{"formula": "Zn5Pd4Hf(110) surface", "sg": "P4/mmm, tetragonal", "case": "8.7 Å film", "xc": "r2SCAN+SOC", "density of states within about 0.2 eV of the Fermi level [states/eV per atom]": 0.488}
{"formula": "GaBa(100) surface", "sg": "I4/mmm, tetragonal", "case": "14.6 Å film", "xc": "rVV10+SOC", "calculated band gap [eV]": 0.00}
{"formula": "AlLaGeO5", "sg": "C2/c, monoclinic", "case": "oxygen-site fluorine (3-fold site), 1 in 20", "xc": "HSE", "calculated widest gap near the Fermi level [eV]": 4.950, "calculated gap between filled and empty levels [eV]": 0.000}
{"formula": "CdBa2(110) surface", "sg": "I4/mmm, tetragonal", "case": "8.9 Å film", "xc": "GGA-PBEsol", "work function [eV]": 2.59}